Within DFT-HSE06, O(i) in a-Si4N2O5 (remark: this method missed its lab check in oxides; a learned potential made the glass; HSE06 spreads holes too much in silica; only 2 of 6 sites gave a value) is found to have a σ of the vertical level E − EV over sites, q = 0 → +1 of 0.35 eV.
La-site vanadium in a-La2Si2O7 was studied in DFT-HSE06 (remark: this method missed its lab check; a learned potential made the glass), where its σ of the vertical level E − EV over sites, q = +2 → +1 equals 0.83 eV, its σ of the vertical level E − EV over sites, q = +1 → +2 equals 0.38 eV, its σ of the vertical level E − EV over sites, q = +1 → 0 equals 0.70 eV, its σ of the vertical level E − EV over sites, q = 0 → +1 equals 0.37 eV and its σ of the vertical level E − EV over sites, q = -1 → 0 equals 0.32 eV.